Calculated properties

- Ti3Os2BeGa3 [P-62m]: DFT (r2SCAN) mean atomic volume 14.5 Å3/atom
- FNZn2 [I-42d]: r2SCAN+rVV10 ΔEf -1.00 eV atom⁻¹
- CdInGaS4 [R3m]: a calculation of effective masses (r2SCAN on HSE06+D3's structure, without spin-orbit coupling) mh* along the lightest direction 1.27 m_e, VB1–VB2 splitting at the VBM 0.00 eV, minimum energy separation to the next conduction band for states near the CBM 0.89 eV, minimum energy spacing between the highest and second-highest valence bands near the band edge 0.00 eV
- BrF3Hg2 [Cm]: HSE06+D3 calculated energy band gap 2.79 eV
- Al7Mg5N18ScSi5 [P1]: r2SCAN, of the electrons alone, at long wavelengths refractive index n 2.070, optical anisotropy Δn 0.048
- AcGe3 [P6_3/mmc]: DFT (r2SCAN) lowest principal resistivity ρ_min at 300 K (phonon scattering only) 15.42 micro-ohm cm
- Ac2SnTe5Tl2 [Cm]: r2SCAN+rVV10 low-frequency dielectric constant 27.1
- GaNbF6 [R-3]: r2SCAN+D4 density 3.92 g/cm³
- B2CTi2 [P6_3/mmc]: DFT (r2SCAN) mean atomic volume 9.2 Å3/atom
- CScY [R3m]: DFT (r2SCAN) ΔEf -0.46 eV atom⁻¹
- CdF4Li2 [Cmmm]: DFT (r2SCAN) optical permittivity ε_opt 2.13, lowest optical phonon frequency at Γ 74 cm-1, highest optical phonon frequency for q → 0 including the nonanalytic term 618 cm-1
- InLiO8W2 [C2/c]: DFT (r2SCAN) ΔEf -2.29 eV atom⁻¹
- ClNa [P6_3/mmc]: DFT (r2SCAN) total magnetic moment per atom 0.00 μB/atom
- KLiO [P6_3/mmc]: a calculation of effective masses (r2SCAN on HSE06's structure, without spin-orbit coupling) direction-averaged hole mass 2.61 m_e, electron density-of-states effective mass 0.46 m_e, electron effective mass in the lightest direction 0.39 m_e, m*e along the heaviest axis 0.52 m_e, splitting between the lowest and next conduction bands at the conduction band minimum 2.05 eV, hole density-of-states effective mass 4.53 m_e
- Ag3KS2 [Fd-3m]: DFT (r2SCAN) ΔEf -0.49 eV atom⁻¹
- B2BeOs4ReW2 [P2/m]: DFT (r2SCAN) density 18.45 g/cm³, energy above the lowest-energy combination of other phases 64 meV atom⁻¹, energy of cohesion 7.39 eV atom⁻¹, DOS(EF) 0.45 per eV per atom
- Ag2Ge2Sr [I4/mmm]: DFT (r2SCAN) total magnetic moment per atom 0.00 μB/atom
- LiNb3O8 [P-62m]: hybrid DFT (HSE06) total magnetic moment per atom 0.00 μB/atom
- alpha-BrHfN: r2SCAN+D4 mh* along the lightest direction 0.36 m_e, VB1–VB2 splitting at the VBM 0.65 eV, avg. intralayer hole eff. mass 0.43 m_e
- Ca3P2 [Pnma]: r2SCAN+rVV10 total magnetic moment per atom 0.00 μB/atom
- Mg3P2 [P-3m1]: GW (G₀W₀@r2SCAN) calculated energy band gap 2.27 eV [measured: Mg3P2 (Ia-3): band gap 1.6 eV (approximate value)]
- CdLi4N2 [R3m]: r2SCAN+rVV10 with independent particles and r2SCAN+rVV10's gap, at long wavelengths long-wavelength birefringence in the independent-particle approximation 0.678, independent-particle refractive index in the long-wavelength limit 2.69
- AsSbTa [C2/m]: PET-OMAD, quasi-harmonic to first order (on a structure that the potential relaxed and DFT didn't) orientationally averaged coefficient of linear thermal expansion α at 300 K from a machine-learned interatomic potential 7.8 10⁻⁶/K, average linear CTE (300–1000 K, MLIP) 8.0 10⁻⁶/K, mean Grüneisen constant at 300 K using a machine-learned force field 1.38
- SrMg6Cd2 [P4/mmm]: DFT (r2SCAN) λep⟨(ħω)²⟩ with the r²SCAN functional 100 meV², r2SCAN logarithmically averaged phonon energy ħω_log 12.6 meV, thermodynamic critical field Hc at 0 K 0 mT
- SrRh2Si2 [I4/mmm]: DFT (PBEsol) lowest principal resistivity ρ_min at 300 K (phonon scattering only) 10.54 micro-ohm cm, ratio of the largest to the smallest principal resistivity 1.67, electron-phonon resistivity at 77 K in the Ziman approximation 1.87 micro-ohm cm, phonon-limited temperature coefficient of resistivity α (300 K) 0.38 % per K, Drude transport lifetime τtr at T = 300 K 18.9 fs, DFT-PBEsol intraband plasma frequency 4.24 eV
- IrSiV [Pnma]: DFT (r2SCAN) density 10.69 g/cm³, energy above the lowest-energy combination of other phases -119 meV atom⁻¹, energy of cohesion 6.29 eV atom⁻¹, DOS(EF) 0.07 per eV per atom
- KC4N3 [R32]: HSE06+D3 calculated minimum direct band gap 5.22 eV, density 1.44 g/cm³, energy above the lowest-energy combination of other phases 352 meV atom⁻¹
- Ag2HgS4Sn [I-42m]: DFT (r2SCAN) mean atomic volume 24.7 Å3/atom
- Hf2Hg [I4/mmm]: PBEsol with the coupling to phonons electronic heat capacity coefficient γel 12.42 mJ/(mol K²)
- KHg(CO3)F [P-6]: DFT (r2SCAN) high-frequency dielectric constant ε∞ (r2SCAN) 2.93
- LuHg2 [P6/mmm]: r2SCAN+rVV10 mean atomic volume 22.3 Å3/atom
- TaO(AsO4) [Cc]: DFT (r2SCAN) low-frequency dielectric constant 30.7